1. (100) cubic perovskite SrZrO3 surface, top layer ZrO2, then SrO, from the bulk band edges: DFT-HSE06 electron affinity (EA) 0.6 eV